Computed values

Crystal	Symmetry	Functional	Remark	ΔH_mix relative to ZnGeSn2O6 (R3) and ZnGeHf2O6 (R3) [meV per atom]
ZnGeHfSnO6	R3, no. 146	DFT (PBEsol)	doubtful: the cell and its end members may not have kept one structure	5.527